Computed values

crystal	symmetry	case	functional	remark	result
initially bare bixbyite Y2O3(111), after adsorbing 1.5 HBr per nm²	-	1.94 nm² cell	r2SCAN+rVV10	-	mean Bader charge (added Br bonded to 3 Y) -0.80 e; mean Br-Y bond length (added Br bonded to 3 Y) 3.083 Å
non-crystalline In–Ga–Zn oxide with [In]:[Ga]:[Zn] = 1:3:6	-	O atom (bonded to 1 Ga and 2 Zn at 1.85 to 1.92 Å) (the lower in coupling of 2 such), non-defective cell, melt-quench realization 6	DFT (r2SCAN)	such values missed their lab check; a learned potential made the glass	quadrupole coupling C_Q of ¹⁷O 5.36 MHz; field-gradient asymmetry η 0.22
AbC/CbA-stacked SnSSe over HfSe₂ (Se, Sn and S planes from the bottom up)	-	stacking sequence read from the bottom up, capital letters denote anions, lattice-matched by strain	r2SCAN+rVV10	not checked against measurements	energy relative to AbC AcB stacking 75.58 meV per unit cell; interlayer spacing between the facing atomic planes 3.774 Å; electrostatic potential step (vacuum above minus below) -247.1 mV
amorphous gallium-zinc oxide (1:5 Ga:Zn)	-	O atom (bonded to 1 Ga and 2 Zn; 3.44 Å from the defect) at interstitial H (charge -1; as a hydroxyl; nearest metals Zn at 2.4 Å, Ga at 2.4 Å, Zn at 2.5 Å, Zn at 2.7 Å and Zn at 2.7 Å)	HSE06 on r2SCAN geometries	such values missed their lab check; a learned potential made the glass; metals trap two of the electrons, and in HSE06 such forms are almost never as stable as charge +1; includes a lasting rearrangement of the glass	quadrupole coupling C_Q of ¹⁷O 3.82 MHz
a-HfO₂ (6.7 OH/nm²)	-	band of the bend of OH bonded to two Hf (the highest in wavenumber of 3 such; one mode per cell) at the reacting site before the step O-H* + SiMe3(NMe2) → O-SiMe3* + HNMe2, A_cell = 1.2 nm²	DFT (PBEsol)	not checked against measurements; one small patch, and a learned potential made the glass	infrared intensity (per cell, field normal to the surface) 6.7 km/mol
monoclinic YAl₃N₄	Cm	Rh-on-Y substitution, alloy with an ordered atomic arrangement	DD-RSH-CAM	-	distance from the Rh atom to its nearest neighbour, N (charge +4) 1.83 Å; displacement of the Rh atom from the lattice site (charge +4) 0.45 Å; distance from the Rh atom to its nearest neighbour, N (charge +2) 1.86 Å; displacement of the Rh atom from the lattice site (charge +2) 0.02 Å; distance from the Rh atom to its nearest neighbour, N (charge +1) 1.92 Å; displacement of the Rh atom from the lattice site (charge +1) 0.05 Å
monoclinic ZrO2	P21/c	interstitial C, net spin 1 μB at charge -1 and 0 μB at charge -2, in a metastable form at charge -1	DFT (r2SCAN)	one charge is never the lowest (negative U); the host also self-traps holes; such values missed their lab check	emission width at 0 K (hole capture at charge -2) 0.52 eV
aqueous etch step in which HF and H₃O⁺ together break the Si-O bond of the Al-silicate cluster SiF₃-OAl(OH)₂(H₂O)	-	3 extra explicit H2O, [preassociated etchant] = 1 M, associative mechanism	ωB97M-V/SMD//B3LYP-D4	this method missed its lab check; includes the metal's uptake of water; the metal may hold too few waters; forms with a further bridge, which can be much lower, were left out	Gibbs energy of the reactant complex relative to the separated reactants (25 °C) -69.5 kJ/mol; Gibbs energy of the first transition state relative to the separated reactants (Si-F forms, 25 °C) -51.5 kJ/mol; Gibbs energy of the first intermediate relative to the separated reactants (adduct, 25 °C) -73.9 kJ/mol; Gibbs energy of the second transition state relative to the separated reactants (2 H transfers, 25 °C) -36.0 kJ/mol; Gibbs energy of the second intermediate relative to the separated reactants (adduct, 25 °C) -52.9 kJ/mol; Gibbs energy of the third transition state relative to the separated reactants (Si-O forms, 25 °C) -40.9 kJ/mol
c-elemental silicon	-	complex of substitutional In and Cr at an interstitial site, charge +1, spin 2, about Cs symmetry, nucleus: Si with 4 Si at 2.33 to 2.36 Å, 4.89 Å from the atom with the most spin	hybrid DFT (HSE06)	the isotropic part lacks core polarization	principal ²⁹Si hyperfine value (smallest in size) -6.23 MHz; principal ²⁹Si hyperfine value (middle in size) -6.23 MHz; principal ²⁹Si hyperfine value (largest in size) -8.25 MHz
amorphous gallium-zinc oxide (2:1 Ga:Zn)	-	O atom (bonded to 3 Ga and 1 Zn; to 3 Ga without the defect; 2.14 Å from the defect) at an O vacancy (charge +2; the missing O was bonded to 2 Ga and 1 Zn; nearest metals Ga at 1.9 Å, Ga at 2.2 Å, Zn at 2.5 Å, Ga at 3.4 Å and Ga at 3.5 Å)	HSE06 on r2SCAN geometries	such values missed their lab check; a learned potential made the glass	quadrupole coupling C_Q of ¹⁷O 2.46 MHz
F diffusion into the Mo(111) surface	-	1.9 F/nm², most stable site at depth ≤ 2.15 Å → most stable site at 2.15–4.3 Å depth	rev-vdW-DF2 + harmonic transition-state theory	not checked against measurements	log10 of the rate constant in s⁻¹ (200 °C) 4.3; log10 of the rate constant in s⁻¹ (300 °C) 5.7; log10 of the rate constant in s⁻¹ (400 °C) 6.7
bare CoSi2(111), ending in a Si-Co-Si trilayer	-	ordered monolayer of the phosphonic acid C8H19O3P (R-PO(OH)2 → RPO3H* + ½ H2, R = octyl), packing density 4.1 molecules/nm², 2 per supercell	rev-vdW-DF2	not checked against measurements	work function of the uncoated surface 5.32 eV
β-Si₃N₄(0001) covered with NH₂ (6.0 nm⁻²) and NH (6.0 nm⁻²)	-	band of the rock of CH3 bonded to C (the 2nd highest in wavenumber of 4 such; 4 modes per cell) at the reacting site after the step N-H* + Mo(NtBu)2(NMe2)2 → N-Mo(NtBu)2(NMe2)* + HNMe2, A_cell = 1.5 nm²	DFT (PBEsol)	not checked against measurements; the product may have lower forms	infrared intensity (per cell, field normal to the surface) 0.4 km/mol
Al₂SiO₅ with an amorphous structure	-	reaction Si-O + HCl → Si-Cl + H-O of one molecule with one Si-O bond, at one 1.61 Å bond picked for a low product, with the attacked Si bonded to 4 O, and the leaving O to 1 Si and 1 Al at an angle of 113° to the bond, in the product	r2SCAN+rVV10	a learned potential made the glass; other bonds change too; the molecule splits at another bond first	Bader charge of the attacked Si 3.17 e; Bader charge of the leaving O -1.42 e; Bader charge of the molecule's Cl -0.76 e; Bader charge of the transferred H 0.61 e
alpha-aluminium oxide	R3̄c	Fe at an interstitial site, total spin moment of 0 μB in the +2 charge state and 1 μB in the +1 charge state, with a metastable structure in the +1 charge state	DFT (r2SCAN)	the spin is unsure; a lower electronic state was found; a real capture probably passes through an excited state; from an extrapolated curve; such barriers missed their lab check, and real ones can be far lower	classical capture barrier from the configuration-coordinate curves (electron capture at charge +2) 0.30 eV
an extra Ga atom in amorphous WO3	-	charge +3, Fermi level at mid-gap, mean over cells' lowest sites	HSE06 on r2SCAN geometries	not checked against measurements; a learned potential made the glass; the glass settled further in some cells	solution energy (against a free Ga atom) -8.84 eV